Simulation summary

At the r2SCAN level, K5BaPd9Se12 (potassium barium palladium selenide) [Fmm2] shows a cell volume per atom of 25.8 Å^3/atom.